Simulation summary

Q: What does r2SCAN with HSE06 band edges give for interstitial Zn in Ca2ZnO3 (Cmc21) (in the growth that favours it most) (remark: further charges may be stable)?
A: The midgap formation energy is 1.53 eV.

Task: estimate the r2SCAN with HSE06 band edges result for nitrogen replacing oxygen (N_O) in LuBi(BO3)2 (R-3) (in the growth that favours it most) (remark: further charges may be stable).
Answer: midgap formation energy 2.61 eV

Q: What does r2SCAN+rVV10 with HSE06 band edges give for an antimony vacancy (V_Sb) in Ba2InSbSe5 (Cmc21) (in the growth that favours it most) (remark: By its imaginary polar vibration the perfect crystal would distort at 0 K, and these numbers are for the undistorted form)?
A: The midgap formation energy is 0.31 eV.

Q: What does r2SCAN+rVV10 with HSE06 band edges give for S on Se's site in Bi4(P2Se6)3 (P-1) (site 2i at 0.17 0.78 0.3, in the growth that favours it most)?
A: The midgap formation energy is -0.03 eV.

Task: estimate the r2SCAN with HSE06 band edges result for Co on Mg's site in Mg3WN4 (Pmn21) (site 4b at 0.25 0.33 0.5, in the growth that favours it most).
Answer: midgap formation energy 1.68 eV

Task: estimate the r2SCAN with HSE06 band edges result for a ruthenium vacancy (V_Ru) in Nb2NiRuSn2 (I-42d) (in the growth that favours it most).
Answer: midgap formation energy 1.47 eV

Q: What does r2SCAN+rVV10 with HSE06 band edges give for O on Se's site in RbBSe3 (P21/c) (site 4e at 0.04 0.69 0.86, in the growth that favours it most) (remark: further charges may be stable)?
A: The midgap formation energy is 0.90 eV.

Task: estimate the r2SCAN with HSE06 band edges result for interstitial Sr in Sr3Ga2O6 (I4/mmm) (in the growth that favours it most) (remark: further charges may be stable).
Answer: midgap formation energy 2.81 eV

Task: estimate the r2SCAN with HSE06 band edges result for a hydrogen interstitial (H_i) in ordered In0.75Al0.25N (Cm) (in the growth that favours it most).
Answer: midgap formation energy 0.49 eV

Task: estimate the r2SCAN+rVV10 with HSE06 band edges result for a hydrogen interstitial (H_i) in antimony trisulfide (P-1) (in the growth that favours it most) (remark: further charges may be stable).
Answer: midgap formation energy 1.15 eV

Task: estimate the r2SCAN with HSE06 band edges result for silicon replacing boron (Si_B) in β-boron oxide (Cmc21) (in the growth that favours it most) (remark: further charges may be stable).
Answer: midgap formation energy 3.15 eV

Task: estimate the r2SCAN with HSE06 band edges result for calcium replacing samarium (Ca_Sm) in samarium iodate (P21/c) (in equilibrium with the phases into which the crystal would decompose).
Answer: midgap formation energy 0.39 eV